r²SCAN+U+rVV10 gives CuIr2O6 (space group C2/m, No. 12) a max. atomic moment of 0.68 Bohr magnetons, a μ_0M_s of 0.00 T and a ferromagnetic stabilization energy relative to the lowest competing magnetic order of -29 meV per magnetic atom.